formula, space group, case, method, remark, result
beta-Si3N4, -, "C replacing Si neighboring a Si-site vacancy, charge 0, spin 1, about C1 symmetry, nucleus: N with 1 N at 1.37 Å and 2 Si at 1.84 to 1.85 Å, 3.12 Å from the atom with the most spin", HSE06, the ground state is unsure, isotropic hyperfine parameter A_iso of ¹⁴N 18.8 MHz; nitrogen-14 anisotropic hyperfine parameter (A∥ − a)/2 12.8 MHz; ¹⁴N quadrupole coupling constant e²qQ/h 3.66 MHz; quadrupolar asymmetry parameter η_Q 0.24; atomic spin population (Voronoi partitioning) 0.465 electrons; PAW-sphere s spin population of the atom 0.018 electrons
AlN, -, "Al-site vacancy neighboring a H interstitial defect, charge -1, spin 1/2, about Cs symmetry, nucleus: N with 4 Al at 1.89 to 1.93 Å, 2.87 Å from the atom with the most spin, mean of 2 alike", r²SCAN on HSE06 geometries, in a test radical the isotropic part was over 25% off the all-electron value, isotropic hyperfine parameter A_iso of ¹⁴N 4.58 MHz; nitrogen-14 anisotropic hyperfine parameter (A∥ − a)/2 2.19 MHz
HfO2, Pca21, "N replacing O, charge 0, spin 1/2, on the O site with 3 Hf at a mean 2.10 Å, about C1 symmetry, nucleus: N with 3 Hf at 2.10 to 2.18 Å, part of the defect and with the most spin", HSE06, the electron may be partly the host's own, isotropic hyperfine parameter A_iso of ¹⁴N 18.8 MHz; nitrogen-14 anisotropic hyperfine parameter (A∥ − a)/2 37.0 MHz; ¹⁴N quadrupole coupling constant e²qQ/h 6.11 MHz; quadrupolar asymmetry parameter η_Q 0.14; atomic spin population (Voronoi partitioning) 0.841 electrons; PAW-sphere s spin population of the atom 0.017 electrons
Si2N2O, Cmc21, "Ge replacing Si, charge -1, spin 1/2, about C1 symmetry, nucleus: N with 2 Si at 1.66 to 1.67 Å and 1 Ge at 1.95 Å, 1.95 Å from the atom with the most spin", HSE06, this charge is never the stable one, isotropic hyperfine parameter A_iso of ¹⁴N 75.1 MHz; nitrogen-14 anisotropic hyperfine parameter (A∥ − a)/2 8.01 MHz; ¹⁴N quadrupole coupling constant e²qQ/h -1.95 MHz; quadrupolar asymmetry parameter η_Q 0.22; atomic spin population (Voronoi partitioning) 0.176 electrons; PAW-sphere s spin population of the atom 0.025 electrons